Calculated properties

| Formula | Space group | Method | Result |
|---|---|---|---|
| PdNi₆Fe | P-6m2 | r2SCAN | ε″ (interband, 3 eV) 13; ε″ (interband, 5 eV) 5.4 |
| InPd₆Ca₅ | Immm | r2SCAN | ε″ (interband, 3 eV) 5.4; ε″ (interband, 5 eV) 4.3 |
| Ca2NiRh3Sb4 | P-4m2 | r2SCAN | ε″ (interband, 3 eV) 6.5; ε″ (interband, 5 eV) 8.2 |
| AlGaBa₃Si₂ | Imm2 | r2SCAN | ε″ (interband, 0.5 eV) 6.3; ε″ (interband, 0.75 eV) 7.5; ε″ (interband, 1 eV) 11; ε″ (interband, 1.25 eV) 12; ε″ (interband, 1.5 eV) 12; ε″ (interband, 2 eV) 12 |
| Sn₃GaRh₄Ca₂ | P-4m2 | r2SCAN | ε″ (interband, 3 eV) 7.6; ε″ (interband, 5 eV) 5.1 |
| ZnPt₂Mg₂ | Immm | r2SCAN | ε″ (interband, 0.5 eV) 14; ε″ (interband, 0.75 eV) 11; ε″ (interband, 1 eV) 18; ε″ (interband, 1.25 eV) 12; ε″ (interband, 1.5 eV) 7.1; ε″ (interband, 2 eV) 8.8 |
| GaLi₂Rb₃F₉ | P-3m1 | r2SCAN | ε″ (interband, 3 eV) 0.00; ε″ (interband, 5 eV) 0.00 |
| Ga₃Cu₂La₂ | C2/m | r2SCAN | ε″ (interband, 3 eV) 11; ε″ (interband, 5 eV) 9.2 |
| LiRh3 | Imm2 | r2SCAN | ε″ (interband, 3 eV) 14; ε″ (interband, 5 eV) 5.1 |
| CoYB | P4/nmm | r²SCAN+rVV10 | ε″ (interband, 0.5 eV) 14; ε″ (interband, 0.75 eV) 18; ε″ (interband, 1 eV) 19; ε″ (interband, 1.25 eV) 25; ε″ (interband, 1.5 eV) 19; ε″ (interband, 2 eV) 13 |
| Lu2ReC2 | Pnma | r2SCAN | ε″ (interband, 3 eV) 13; ε″ (interband, 5 eV) 6.8 |
| In₂Ca₂Sr₂N | I4₁/amd | r2SCAN | ε″ (interband, 0.5 eV) 8.7; ε″ (interband, 0.75 eV) 7.6; ε″ (interband, 1 eV) 7.2; ε″ (interband, 1.25 eV) 14; ε″ (interband, 1.5 eV) 17; ε″ (interband, 2 eV) 18 |
| Ga₂Pd₄NiMg | P4/mmm | r2SCAN | ε″ (interband, 3 eV) 9.8; ε″ (interband, 5 eV) 6.7 |
| rock-salt GeS | Fm-3m | r2SCAN | ε″ (interband, 3 eV) 22; ε″ (interband, 5 eV) 5.8 |
| LaNiGaN | P4/nmm | r2SCAN | ε″ (interband, 3 eV) 9.5; ε″ (interband, 5 eV) 6.7 |
| barium monofluoride | R-3m | r2SCAN | ε″ (interband, 3 eV) 1.0; ε″ (interband, 5 eV) 0.61 |
| Li₁₃Si₄ | Pbam | r2SCAN | ε″ (interband, 3 eV) 11; ε″ (interband, 5 eV) 6.5 |
| LaAgGa3 | I-4m2 | r2SCAN | ε″ (interband, 0.5 eV) 21; ε″ (interband, 0.75 eV) 32; ε″ (interband, 1 eV) 37; ε″ (interband, 1.25 eV) 32; ε″ (interband, 1.5 eV) 24; ε″ (interband, 2 eV) 25 |
| PdCaSi₂ | Immm | r2SCAN | ε″ (interband, 0.5 eV) 41; ε″ (interband, 0.75 eV) 34; ε″ (interband, 1 eV) 33; ε″ (interband, 1.25 eV) 28; ε″ (interband, 1.5 eV) 20; ε″ (interband, 2 eV) 17 |
| GaAu₆Ca₂ | P-3m1 | r2SCAN | ε″ (interband, 0.5 eV) 67; ε″ (interband, 0.75 eV) 54; ε″ (interband, 1 eV) 45; ε″ (interband, 1.25 eV) 32; ε″ (interband, 1.5 eV) 29; ε″ (interband, 2 eV) 13 |
| Zn₇Ca₂ | R-3m | r2SCAN | ε″ (interband, 3 eV) 9.8; ε″ (interband, 5 eV) 5.3 |
| Ir₅Ti | Cmmm | r2SCAN | ε″ (interband, 0.5 eV) 115; ε″ (interband, 0.75 eV) 76; ε″ (interband, 1 eV) 67; ε″ (interband, 1.25 eV) 50; ε″ (interband, 1.5 eV) 45; ε″ (interband, 2 eV) 40 |
| GaAu₃Sb | P2₁/m | r2SCAN | ε″ (interband, 0.5 eV) 62; ε″ (interband, 0.75 eV) 46; ε″ (interband, 1 eV) 35; ε″ (interband, 1.25 eV) 25; ε″ (interband, 1.5 eV) 21; ε″ (interband, 2 eV) 19 |
| Ga₅CoSc₃ | P-62m | r2SCAN | ε″ (interband, 0.5 eV) 48; ε″ (interband, 0.75 eV) 35; ε″ (interband, 1 eV) 27; ε″ (interband, 1.25 eV) 21; ε″ (interband, 1.5 eV) 19; ε″ (interband, 2 eV) 29 |